Compound, Symmetry, Theory, Remark, Result
SrLa2H4O2, I4/mmm, r2SCAN, -, highest hole effective mass in any crystal direction 0.63 m₀; separation ΔE between the top valence band and the next lower band at the hole band edge 1.56 eV; smallest vertical gap to the next band up among states near the conduction band edge 0.11 eV; closest approach in energy of the top valence band to the next lower band around the VBM 1.39 eV
monoclinic In₂Te₂S, "Cc, no. 9", r²SCAN+rVV10, -, highest hole effective mass in any crystal direction 3.56 m₀; separation ΔE between the top valence band and the next lower band at the hole band edge 0.10 eV; smallest vertical gap to the next band up among states near the conduction band edge 0.13 eV; closest approach in energy of the top valence band to the next lower band around the VBM 0.04 eV; absolute CBM offset between spin channels 0.00 eV; depth of the highest opposite-spin valence state below the valence band maximum 0.00 eV
cubic magnesium telluride, "Fm-3m, no. 225", r2SCAN, -, highest hole effective mass in any crystal direction 0.585 m₀; separation ΔE between the top valence band and the next lower band at the hole band edge 0.00 eV
AgZnInSe3, Cm, r²SCAN+rVV10, -, highest hole effective mass in any crystal direction 22.41 m₀; separation ΔE between the top valence band and the next lower band at the hole band edge 1.46 eV; smallest vertical gap to the next band up among states near the conduction band edge 2.28 eV; closest approach in energy of the top valence band to the next lower band around the VBM 0.37 eV; absolute CBM offset between spin channels 0.00 eV; depth of the highest opposite-spin valence state below the valence band maximum 0.00 eV
rhombohedral thallium niobate, "R-3, no. 148", r²SCAN+U+rVV10, -, highest hole effective mass in any crystal direction 1.35 m₀; density of states effective mass of holes m_dh 0.78 m₀; separation ΔE between the top valence band and the next lower band at the hole band edge 1.88 eV; closest approach in energy of the top valence band to the next lower band around the VBM 1.73 eV
trigonal Li₂PbS₂, "P-3m1, no. 164", r²SCAN+rVV10, -, highest hole effective mass in any crystal direction 0.81 m₀; separation ΔE between the top valence band and the next lower band at the hole band edge 1.15 eV; smallest vertical gap to the next band up among states near the conduction band edge 1.68 eV; closest approach in energy of the top valence band to the next lower band around the VBM 1.06 eV
BiIBr2, C2/m, r²SCAN+D4, or more, highest hole effective mass in any crystal direction 50 m₀
trigonal caesium oxide, "P-3m1, no. 164", r²SCAN+rVV10, -, highest hole effective mass in any crystal direction 2.13 m₀; separation ΔE between the top valence band and the next lower band at the hole band edge 0.38 eV; smallest vertical gap to the next band up among states near the conduction band edge 2.12 eV; closest approach in energy of the top valence band to the next lower band around the VBM 0.12 eV; mean conduction-band effective mass parallel to the layers 0.38 m₀